First-principles data

formula	symmetry	case	method	remark	result
GaP doped to 10^17 cm⁻³ with beryllium, grown at 720 °C in 10^−1 bar of hydrogen with the anion chemical potential a fraction 0.5 of the way from the anion-poor to the anion-rich limit, and subsequently annealed at 550 °C	-	-	VASP (PBEsol with hybrid band edges)	-	decimal logarithm of the hole number density per cubic centimetre 16.98; log10 of the compensating charge density in cm⁻³ 13.1; supersaturation (μ − μ_sat) -0.712 eV
rhombohedral BaNaH3	R-3c	element: H, temperature: 600, vacancies: 0	PET-MAD corrected by r²SCAN, by classical dynamics	-	Arrhenius activation energy of hydrogen diffusivity in the pristine bulk crystal from MD simulations using a DFT-corrected machine-learning potential 1.44 eV
triclinic TaNa3Br2F6	P-1	-	r²SCAN+rVV10	-	calculated density 3.80 g cm⁻³; ΔE vs. competing phases 24 meV/atom; cohesive energy Ec 4.57 eV per atom
tetragonal NbGeAs	P4/nmm	-	r2SCAN meta-GGA	-	cell volume per atom 17 Å3/atom
tetragonal Mo3Ge4Si2	I4/mmm	-	r2SCAN meta-GGA	-	cell volume per atom 15 Å3/atom
trigonal TiPbGeO6	P312	-	r²SCAN+rVV10	-	E_form -2.1 eV per atom
cubic YTl2NaF6	Fm-3m	-	r2SCAN meta-GGA	-	cell volume per atom 17 Å3/atom
Y2O2(SO4)	C2/c	-	DD-r²SCANH with spin-orbit coupling	-	calculated electronic band gap 8.5 eV
TiV2C	P4/nmm	(111) surface	r²SCAN+rVV10	-	surface energy 2.7 J/m2
orthorhombic Li2CsH3	Cmcm	-	r2SCAN meta-GGA	-	E_form -0.4 eV per atom
CaWO4	I41/a	-	r2SCAN meta-GGA	-	average electron effective mass 3.93 m_0
antiperovskite InLa3C	-	(110) face	DFT (PBE)	perhaps lowered by a distortion	surface energy 0.8 J/m2
trigonal Ce2N2Te	P-3m1	-	r²SCAN+rVV10	-	magnetic moment 0.0 μB/atom
−1% strained surface of H2N–Si–CH2–Si–OH dimers	-	-	VASP (PBE, initial state)	-	shift of the oxygen 1s core level -0.90 eV; Si 2p XPS shift of the left-hand atom 0.49 eV
Si, doped with 10^19.8 cm⁻³ Ga, grown at 1100 °C	-	-	VASP (PBEsol with hybrid band edges)	-	decimal logarithm of the hole number density per cubic centimetre 19.80; EA − EV 0.0431 eV; log10 of the compensating charge density in cm⁻³ 15.61; supersaturation (μ − μ_sat) -0.0434 eV
tetragonal MgNa2F4	I4/mmm	(101) face	r2SCAN meta-GGA	-	surface energy 0.4 J/m2
monoclinic TlKF2	P2_1/m	-	r²SCAN+rVV10	-	magnetic moment 0.0 μB/atom
MoS2: monolayer MoS2 with 3 Mo removed, structure fb94e3	-	-	r2SCAN meta-GGA	-	E − E_start 0.43 eV
tetragonal Au4Y3Ca2	I4/mmm	-	r²SCAN+rVV10	-	magnetic moment 0.0 μB/atom
orthorhombic InLaSi	Imma	(001) face	r2SCAN meta-GGA	-	surface energy 0.9 J/m2
Al2CO	I-42d	-	HSE06+D3	-	calculated electronic band gap 2.8 eV
tetragonal BeZnTe2	P-4m2	(100) face	band alignment in G0W0 (on r²SCAN's bands)	-	G0W0 ionization potential 6.24 eV; G0W0 electron affinity of the most stable surface 3.24 eV
SiC: 4H-SiC with 1 C, 2 N and 1 P added, and 3 Si removed, structure a7674e	-	-	our DFT code (PBEsol)	-	E − E_start -0.74 eV
tetragonal PdBaGe3	I4mm	(112) face	r²SCAN+rVV10	-	surface energy 0.9 J/m2